Task: estimate the DD-PBE0 result for Mg2GaPN4 (space group Pmn21).
Answer: calculated largest gap near E_F 4.598 eV and calculated highest occupied to lowest unoccupied eigenvalue gap 4.598 eV

Q: What does DD-r2SCANH give for a substitutional Ag impurity at the Cu site in Cu2InAlTe4 (space group I-42m) (25% Ag) (remark: doubtful: differences from other cells or methods may come from unequal k-meshes, smearings or other settings)?
A: The calculated largest gap near E_F is 1.128 eV and the calculated highest occupied to lowest unoccupied eigenvalue gap is 1.128 eV.

As measured, RuP4 (P21/c) has a band gap of 0.38 eV (r, CdP4 type, powder, 300 to 500 K, thermal gap, twice the resistivity activation energy, resistivity vs temperature).
Task: estimate the SOGGA result for monoclinic ruthenium tetraphosphide.
Answer: calculated largest gap near E_F 0.598 eV and calculated highest occupied to lowest unoccupied eigenvalue gap 0.598 eV

Task: estimate the HISS result for a substitutional Al impurity at the Ga site in GaS2 (space group P-1) (1 in 12).
Answer: calculated largest gap near E_F 2.690 eV and calculated highest occupied to lowest unoccupied eigenvalue gap 2.690 eV

Task: estimate the r2SCAN result for a substitutional Br impurity at the Cl site in KClF2 (space group R-3m) (1 in 8).
Answer: calculated largest gap near E_F 3.530 eV and calculated highest occupied to lowest unoccupied eigenvalue gap 3.530 eV

Q: What does HSE06 give for a substitutional Cd impurity at the Ag site (site 1 of 3) in CsAg3F6 (space group P1) (1 in 9)?
A: The calculated largest gap near E_F is 1.495 eV, the calculated highest occupied to lowest unoccupied eigenvalue gap is 1.478 eV, the total magnetic moment per cell is 1 μB and the max. atomic spin moment m_s is 0.593 μB.

Task: estimate the r2SCAN+rVV10 result for Ni2GeO4 (space group Fd-3m).
Answer: calculated largest gap near E_F 2.182 eV and calculated highest occupied to lowest unoccupied eigenvalue gap 2.182 eV

Task: estimate the PBEsol result for a substitutional Y impurity at the La site in BaLa2O4 (space group Fd-3m) (1 in 8).
Answer: calculated largest gap near E_F 3.386 eV and calculated highest occupied to lowest unoccupied eigenvalue gap 3.386 eV

Q: What does HSE06 give for a neutral native Cl interstitial in Cs3MnCl5 (space group I4/mcm) (36-atom cell) (remark: doubtful)?
A: The calculated largest gap near E_F is 2.186 eV.

Q: What does HSE06 give for a substitutional Tl impurity at the Cd site in MgCdHg2S4 (space group I-42m) (1 in 8)?
A: The calculated largest gap near E_F is 1.117 eV and the max. atomic spin moment m_s is 0.144 μB.

Task: estimate the LDA result for a substitutional Al impurity at the Mo site in a sheet of MoTe2 (molybdenum(IV) telluride) (25% Al).
Answer: calculated largest gap near E_F 0.283 eV and calculated highest occupied to lowest unoccupied eigenvalue gap 0.000 eV

When undoped Ga2S3 (Cc) is measured, the band gap is 3.2 eV.
Q: What does PBEsol give for a substitutional Re impurity at the Ga site (site 2 of 2) in monoclinic gallium sesquisulfide (space group Cc) (1 in 12) (remark: doubtful)?
A: The calculated largest gap near E_F is 0.597 eV.